Computed values

tin silicide (SnSi<sub>9</sub>) (space group No. 160)
functional: PBEsol
energy of formation: 0.07 eV per atom

Cd2 Mg1 S2 Se1 (space group No. 119), +1.6% (001) biaxial strain
functional: r²SCAN
lowest optical phonon at the zone centre (negative if imaginary): 47.59 cm⁻¹
mean lattice thermal conductivity at 300 K: 7.265 W/(m K)
lattice thermal conductivity across the c axis at 300 K: 8.155 W/(m K)
mean lattice thermal conductivity at 300 K with a single isotope of each element: 7.444 W/(m K)

CsRbSn2O3 (space group R-3m), -1.6% biaxial strain in the (10-10) plane
functional: SCAN+rVV10
energy relative to the unstrained cell: 2.844 meV/atom
mean in-plane stress, positive in tension: -1.082 GPa

intermetallic ZrAgSn (space group No. 107)
functional: MACE-MPA-0 (machine-learned potential)
energy of formation: -0.14 eV per atom

Cd4 Se1 Te3 (space group No. 6), -0.5% (001) biaxial strain
functional: TPSSh
computed band gap: 1.25 eV

magnesium mercury telluride (MgHgTe<sub>2</sub>) (space group No. 31), keeping the MgCdTe<sub>2</sub> lattice
functional: HISS
computed smallest direct gap: 1.593 eV

intermetallic ReAlPb (space group No. 107)
functional: WC
volume: 17.5 Å³ per atom

Na2 O4 Rb1 Sb1 (space group No. 121)
functional: HISS
computed smallest direct gap: 5.388 eV